With DFT (PBEsol), we obtain for the Mn-Ni-Pd-Al compound Mn₂NiPdAl₄ (Pmmm) (+4.5% isotropic strain within the (001) plane) a lattice constant a of 2.944 Å, a lattice constant b of 6.692 Å, a lattice constant c of 10.95 Å, a density of 5.896 g/cm³, a mean distance to the nearest neighbour of 2.583 Å and a shortest distance from Mn to its first shell of neighbours of 2.599 Å.